Crystal & Space group & Case & Theory & Result & measured \\
\hline
Au3 Zn1 & Immm & - & MACE-MPA-0 (machine-learned potential) & softest optical mode frequency at q = 0 (negative if unstable) 54.77 cm⁻¹ & - \\
Co2 Fe5 Ni1 & R3m & - & MEAM (force field) & softest optical mode frequency at q = 0 (negative if unstable) 120.7 cm⁻¹ & - \\
Hf2 O6 U1 & C2/m & - & MACE-MPA-0 (machine-learned potential) & softest optical mode frequency at q = 0 (negative if unstable) 65.34 cm⁻¹ & - \\
Al3 In1 N3 Sb1 & Cm & - & DFT-HSE06 & softest optical mode frequency at q = 0 (negative if unstable) 52.90 cm⁻¹ & - \\
Bi1 Li3 Se4 & I4/mmm & - & PET-MAD-S 1.6 (machine-learned potential) & softest optical mode frequency at q = 0 (negative if unstable) 19.05 cm⁻¹ & - \\
AgCu2I4 & P-42m & - & MACE-MPA-0 (machine-learned potential) & softest optical mode frequency at q = 0 (negative if unstable) 40.86 cm⁻¹ & - \\
HfVO4 & I-4m2 & - & SevenNet-0 (machine-learned potential) & softest optical mode frequency at q = 0 (negative if unstable) -231.6 cm⁻¹ & - \\
Co2 Fe1 N1 Pd1 & P4/mmm & - & PET-OMat-S (machine-learned potential) & softest optical mode frequency at q = 0 (negative if unstable) 128.9 cm⁻¹ & - \\
Ge1 Hf2 Nb1 O8 & Cmmm & - & MACE-MPA-0 (machine-learned potential) & softest optical mode frequency at q = 0 (negative if unstable) 68.04 cm⁻¹ & - \\
C$_{5}$H$_{4}$Br$_{2}$OS$_{2}$ & C2/c & - & r2SCAN+D3(BJ) & softest optical mode frequency at q = 0 (negative if unstable) 42.26 cm⁻¹ & - \\
Bi2 Pd1 Pt1 Tm2 & P$\bar{4}$m2 & - & PET-OMat-S (machine-learned potential) & softest optical mode frequency at q = 0 (negative if unstable) 73.07 cm⁻¹ & - \\
La2AlSi2 & Immm & - & DFT-HSE06 & softest optical mode frequency at q = 0 (negative if unstable) 115.7 cm⁻¹ & - \\
tetragonal BaTiO3 & P4mm & - & DFT-PBEsol & softest optical mode frequency at q = 0 (negative if unstable) -105.9 cm⁻¹; mean high-frequency relative permittivity 6.285; mean long-wavelength refractive index 2.507; Δn (n$_{e}$ − n$_{o}$) -0.135 & electronic permittivity = 5.8 (from n squared), refractive index = 2.4 (perovskite), size of the birefringence = 0.064 (single crystal, at 600 nm) \\
Hg1 In2 Pt3 & P4/mmm & - & PET-MAD-S 1.6 (machine-learned potential) & softest optical mode frequency at q = 0 (negative if unstable) 42.92 cm⁻¹ & - \\
C12H6Se6 & C2/c & at 8 GPa & rVV10 & softest optical mode frequency at q = 0 (negative if unstable) 52.41 cm⁻¹ & - \\
Bi1 Hf1 Sc1 & P4/nmm & - & PET-OMAD-S (machine-learned potential) & softest optical mode frequency at q = 0 (negative if unstable) 66.58 cm⁻¹ & - \\